First-principles data

When wurtzite MgTe is calculated with perturbation theory (r²SCAN), the electronic relative permittivity εel provided to AMSET is 5.0.
We ran perturbation theory (r²SCAN) on MgZn7O8 in P3m1 and found that its electronic relative permittivity εel provided to AMSET is 4.1.